Calculated properties

formula, case, functional, remark, center-to-center interlayer distance [angstrom]
BSe, "2D form, two layers, turned 180°, Se over a hollow", HSE06+D3, doubtful: two programs disagree under rVV10, 7.388